Calculated properties

formula; space group; case; functional; remark; result
amorphous gallium-zinc oxide (1:1 Ga:Zn); -; "H atom (neighbours Ga at 1.60 Å (which has 3 O), Zn at 1.73 Å (3 O); nearest O at 2.68 and 2.75 Å) at an O vacancy holding one H (charge +1; as H on metal; the missing O was bonded to 2 Ga and 1 Zn; nearest metals Ga at 1.6 Å, Ga at 2.0 Å, Zn at 2.5 Å, Zn at 3.1 Å and Zn at 3.3 Å)"; HSE06 on r²SCAN geometries; "such values missed their lab check, which had only other elements; a learned potential made the glass"; "quadrupole coupling C_Q of ²H 0.080 MHz; field-gradient asymmetry η 0.34"
interstitial hydrogen in amorphous indium silicon oxide (In:Si = 14:1); -; structure 6, 152 atoms per cell, E_F = E_C, μ = ½E(H2); DD-PBE0; "a learned potential made the glass; the activation energy is too high, to judge by measurements on In-Ga-Zn oxides"; lowest formation energy plus long-range migration barrier (charge +1) 0.05 eV
adsorbed TaI5 on Si-terminated TaSi2(10-12) carrying 6.5 pre-adsorbed I per nm²; -; 1.53 nm² of surface per periodic cell; RPBE//rev-vdW-DF2; "the same calculation in rev-vdW-DF2 missed its lab check on clean surfaces; the surface itself rearranges; an adsorbed state may be short-lived; it may split as it lands; the search may have missed a lower arrangement of the layer"; adsorption energy (negative if bound) 0.45 eV
Sr-site-substituted SrTiO3 in the perovskite structure (4 Ba per 8 f.u.); -; one quasi-random cell, (111) film clamped to the lattice of SrRuO3, space group Cc, pseudocubic axes a ≤ b ≤ c, single domain at 0 K and fixed strain; LDA; "the same calculation in r2SCAN+rVV10 missed its lab check; functionals disagree over twofold along one direction; for one orientation of the dopants; the cell is polar, so this may be a frozen ferroelectric's response; omits the quantum motion that keeps real SrTiO3 non-polar"; "lowest principal static permittivity 318; middle principal static permittivity 358; highest principal static permittivity 405"
4-layer GaSe in the AbbA-BaaB-AbbA-BaaB stacking order; -; stacking written from the bottom layer up, anion sites capitalized; rev-vdW-DF2; not checked against measurements; "mean electrostatic potential at layer 2's atoms minus layer 1's (from the bottom) 12.0 mV; mean electrostatic potential at layer 3's atoms minus layer 2's (from the bottom) 0.0 mV; mean electrostatic potential at layer 4's atoms minus layer 3's (from the bottom) -12.0 mV"
amorphous In-Ga-Zn oxide (In:Ga:Zn = 1:3:2); -; O atom (bonded to 1 Ga and 3 Zn at 1.88 to 2.23 Å), defect-free, quenched sample 6; r2SCAN; "such values missed their lab check; a learned potential made the glass"; "quadrupole coupling C_Q of ¹⁷O 3.66 MHz; field-gradient asymmetry η 0.40"
MoC; P-6m2; dissolved Os, rich limits set by the pure elements or spontaneous vacancies, ignoring other compounds; r2SCAN; this method missed its lab check; "equilibrium activation energy of diffusion by Mo vacancies, from its most stable site (Mo-rich) 9.09 eV; equilibrium activation energy of diffusion by Mo vacancies, from its most stable site (C-rich) 8.66 eV"
conversion of surface-bound CH3OH to surface-bound CH3O and one H adatom on Ir(211) with acac preadsorbed at an areal density of 1.6 nm⁻²; -; 1.82 nm² cell, acac: acetylacetonate; rev-vdW-DF2; "this method missed its lab check on clean surfaces' barriers; the layer has a lower arrangement that the search missed; the barrier may be too high, as the path starts above the reactants' lowest state; the search may have missed a lower arrangement of the layer; any barrier to entering the layer is left out"; energy of the transition state relative to the gas-phase reactant -0.20 eV
Al(CH3CH(CH2)CH3)2(iPr-amd) adsorbed on Al/Cu-terminated η2-CuAl(001) (axes b < c < a); -; iPr-amd: N,N'-diisopropylacetamidinate; rev-vdW-DF2; "this method missed its lab check; some starts fell apart, so it may be short-lived"; "adsorption energy (negative if bound) -1.36 eV; formation energy (against Al(s), CH4(g), NH3(g) and H2(g)) 9.14 eV"
amorphous SiO2 on amorphous InGaZnO4 (model 2); -; "O atom (bonded to 1 H at 0.97 Å, 2 Zn at 2.00 to 2.10 Å and 1 In at 2.24 Å; bonded to the added H; 2.6 Å into the amorphous InGaZnO4 from the interface) at an O vacancy with added H and F (charge +2; 0.9 Å into the amorphous InGaZnO4 from the interface) in a stack"; r²SCAN ΔSCF on HSE06 geometries; "atoms' shifts narrowly missed their lab check; one small model of the interface"; core-level O 1s binding-energy shift (relative to the mean line inside the amorphous InGaZnO4 without the defect) 2.62 eV
gas-phase ligand exchange between CuI and Al(C2H5)3 to form Cu(C2H5) and Al(C2H5)2I; -; -; ωB97M-V//ωB97X-D3(BJ); not checked against measurements; "reaction enthalpy at 298 K 25.5 kJ/mol; Gibbs energy of reaction at 100 °C and 1 bar 20.6 kJ/mol; Gibbs energy of reaction at 200 °C and 1 bar 18.9 kJ/mol; Gibbs energy of reaction at 300 °C and 1 bar 17.2 kJ/mol; Gibbs energy of reaction at 400 °C and 1 bar 15.5 kJ/mol"
gaseous MnCp(CO)2(PF3); -; name: dicarbonyl(cyclopentadienyl)(trifluorophosphine)manganese; binary-encounter-Bethe (BEB) theory on G0W0 levels//ωB97X-D3(BJ); not checked against measurements; "total electron-impact ionization cross section at 10 eV 0.468 Å²; total electron-impact ionization cross section at 12 eV 1.34 Å²; total electron-impact ionization cross section at 15 eV 2.97 Å²; total electron-impact ionization cross section at 20 eV 7.60 Å²; total electron-impact ionization cross section at 30 eV 15.9 Å²; total electron-impact ionization cross section at 50 eV 23.8 Å²"
the reaction CHCC* → CCC* + H* on Co/Si-terminated CoSi2(110); -; -; harmonic transition-state theory on rev-vdW-DF2; this method missed its lab check on barriers; "log10 of the forward rate constant in s⁻¹ (200 °C) -0.4; log10 of the forward rate constant in s⁻¹ (300 °C) 2.1; log10 of the forward rate constant in s⁻¹ (400 °C) 3.8; log10 of the backward rate constant in s⁻¹ (300 °C, per site at unit coverages) 8.5"
bare AlN(10-10) surface; -; ordered monolayer of the thiol C11H25NS (R-SH → RS* + H*, R = 11-aminoundecyl, H* on a surface anion); rev-vdW-DF2; this kind of calculation missed its lab check; packing density with the lowest energy per molecule (out of 2.59, 3.24 and 4.32) 3.24 molecules/nm²
amorphous In2O3; -; O atom (bonded to 3 In at 2.06 to 2.17 Å), sample 6, generated by quenching, no defect introduced; r2SCAN; "such values missed their lab check; a learned potential made the glass"; "quadrupole coupling C_Q of ¹⁷O 4.69 MHz; field-gradient asymmetry η 0.49"
ordered In0.75Al0.25As; P-43m; cadmium at the indium position, ordered alloy, elemental reference states for all atomic chemical potentials; HSE06; not checked against measurements; "formation energy with Fermi level in mid gap 0.81 eV; most stable charge with Fermi level in mid gap -1 e; formation energy with Fermi level at valence band top (charge 0) 1.15 eV; formation energy with Fermi level at valence band top (charge -1) 1.33 eV"
(-111) face of monoclinic-phase HfO2 hydroxylated to 2.3 terminal and 2.3 bridging OH nm⁻² with 2.3 coadsorbed H2O nm⁻²; -; "surface O atom (bonded to Hf, and to Si of the adsorbate; accepting an H bond from O; 0.3 Å below the adsorbate-free surface's top heavy atom) beside the adsorbed product of the step O-H* + SiH3(NiPr2) → O-SiH3* + HNiPr2, surface concentration Γ = 0.76 nm⁻²"; r²SCAN+rVV10; the product may have lower forms; "bond length O-Hf 2.11 Å; bond length O-Si (to the adsorbate) 1.62 Å; hydrogen-bond length from H to its acceptor (accepted from O) 1.63 Å"
breaking of the Si-N bond in a cluster model of SiCN, Si(CH3)2(NH2)-NHSiH3, on reaction with H2F3⁻ in the aqueous phase; -; associative pathway, 3 additional explicit waters, etchant concentration 1 mol/L; ωB97M-V/SMD//B3LYP-D4; this method missed its lab check; "Gibbs energy of the reactant complex relative to the separated reactants (25 °C) -9.7 kJ/mol; Gibbs energy of the first transition state relative to the separated reactants (Si-F forms and H transfer, 25 °C) 9.4 kJ/mol; Gibbs energy of the first intermediate relative to the separated reactants (adduct, 25 °C) -25.3 kJ/mol; Gibbs energy of the second transition state relative to the separated reactants (H transfer, 25 °C) 14.9 kJ/mol; Gibbs energy of the second intermediate relative to the separated reactants (adduct, 25 °C) -14.1 kJ/mol; Gibbs energy of the third transition state relative to the separated reactants (Si-F forms, 25 °C) 17.8 kJ/mol"
amorphous multicomponent oxide with In, Ga and Zn cations in a mole ratio of 5:1:6; -; In atom (bonded to 6 O at 2.03 to 2.35 Å), sample 5, generated by quenching, no defect introduced; r2SCAN; "such values missed their lab check, which had only other elements; a learned potential made the glass"; "quadrupole coupling C_Q of ¹¹⁵In -216 MHz; field-gradient asymmetry η 0.83"
Ta at the Σ13 (431)[-111] symmetric tilt grain boundary in fcc Cu; -; areal solute density 1/0.98 nm⁻²; r2SCAN; only its sign was checked against measurements; "Rice-Wang change in the work of separation per solute atom (negative if embrittling) (solute at its most stable site on either fracture surface) 0.32 eV; change in the work of separation per area (solute at its most stable site on either fracture surface) 0.05 J/m²"
bare GaN(10-10); -; "surface Ga atom (bonded to 3 N, and to C of the adsorbate; 0.1 Å above the adsorbate-free surface's top heavy atom; one of 2 alike) beside reacted AlEt3 (split into C2H5Al (on Ga and N) and 2 × C2H5 (on Ga)), coverage 1.01 per nm²"; PBEsol ΔSCF on r²SCAN+rVV10 geometries; "its lab check passed, but had no case like this; other products may be lower"; core-level Ga 2p3/2 binding-energy shift (relative to the substrate's own line) -0.03 eV
amorphous InGaZnO4 surface with 6.9 OH groups per nm²; -; "band of the Ga-O stretch of OH bonded to Ga (mixed with the bend of OH bonded to two Zn; the lower in wavenumber of 2 such; 2 modes per cell) at the reacting site before the step O-H* + MoO2Cl2 → O-MoO2Cl* + HCl, cell covering 1.2 square nanometres"; r²SCAN+rVV10; "such values missed their lab check in r2SCAN+rVV10; one small patch, and a learned potential made the glass"; "harmonic wavenumber of the band's lowest mode 616 cm-1; harmonic wavenumber of the band's highest mode 635 cm-1; harmonic wavenumber (as seen by a field normal to the surface) 623 cm-1; harmonic wavenumber (as seen by a field parallel to the surface) 616 cm-1"
TiN(111), with a full layer of O in the places of the next N, and H on one O in three; -; band of the symmetric C-H stretch of CH3 bonded to Si (3 modes per cell) at the reacting site after the step O-H* + SiMe3(NMe2) → O-SiMe3* + HNMe2, 0.9 nm² cell; r²SCAN+rVV10; "such values missed their lab check in r2SCAN+rVV10; an idealized termination; the product may have lower forms"; "harmonic wavenumber (intensity-weighted mean) 3017 cm-1; anharmonic wavenumber (Morse estimate) 2890 cm-1; harmonic wavenumber with D in place of H 2167 cm-1"
Ta3N5; Cmcm; boron at the nitrogen position, 4c site, 4-fold coordinated by tantalum, average site–Ta distance 2.14 Å; r²SCAN with HSE06 band edges; a charge may not be stable; "transition level above valence band (+5/+4) 1.32 eV; transition level below conduction band (+5/+4) 0.95 eV"